Simulation summary

compound; space group; case; theory; average DOS within approximately ±0.2 eV of the Fermi level [states/eV per atom]; mean magnitude of the group velocity on the Fermi surface [10⁵ m/s]
LaSc2Cu; P4mm; on the lattice of LaY2Cu; WC; 1.784; 1.723